optB88-vdW run on COTe in R3m, P = 1 GPa finished: calculated smallest direct gap = 2.615 eV
PBEsol run on Cd2GeSiN4 in I-42m finished: mean electron effective mass = 0.14 electron masses